Simulation summary

TlPS$_{3}$ in Immm | DFT-HSE06 | theoretical direct band gap: 2.737 eV
MgGaNO in Pca2$_{1}$ | PBE0 | theoretical direct band gap: 4.149 eV
K$_{2}$ThSb$_{2}$ in P$\bar{3}$m1 | DFT-HSE06 | theoretical direct band gap: 1.504 eV | hole conductivity effective mass (directional harmonic mean): 0.382 mₑ | arithmetic mean of the Voigt and Reuss shear moduli: 12.91 GPa | Young's modulus (Voigt–Reuss–Hill average): 31.47 GPa | elastic modulus C$_{11}$: 50.43 GPa | elastic modulus C$_{12}$: 17.03 GPa
LaAlPAs in R3m, on the lattice of TlAlPAs | DFT-HSE06 | theoretical direct band gap: 1.932 eV
Ag$_{2}$SnSeTe$_{2}$ in Cmc2$_{1}$ | HISS | theoretical direct band gap: 0.977 eV
AcSCl in F-43m, +0.5% biaxial strain in the (111) plane | DFT-r2SCAN | theoretical direct band gap: 4.173 eV
Cs$_{2}$CdS$_{2}$ in Ibam | DFT-HSE06 | theoretical direct band gap: 3.341 eV
GaAl$_{3}$P$_{2}$As$_{2}$ in Pmm2 | DFT-PBEsol | theoretical direct band gap: 1.333 eV